r²SCAN with semicore states predicts that a Ga atom (bonded to 4 O at 1.83 to 1.91 Å) (the higher in coupling of 2 such) in amorphous InGaZnO4 of low density (5.24 g/cm³) (defect-free, quenched sample 7) (remark: such values missed their lab check; a learned potential made the glass) has a ⁷¹Ga NMR quadrupolar coupling parameter C_Q of 11.4 MHz.